Computed values

When [Co(C$_3$H$_4$N$_2$)$_2$(OH)(H$_2$O)$_3$]+ in aqueous media (octahedral, quartet, ligand bound by 2 ring N, protonated at ring N ×2; ligand, in any protonation state: pyrazole) is calculated with B3LYP-D4/C-PCM with no outer waters, the Co–N_ring bond distance is 2.121 Å, the bond distance between cobalt and the hydroxyl oxygen is 1.979 Å, the shortest Co–O$_w$ bond distance is 2.227 Å and the Co–H2O bond length (max) is 2.232 Å.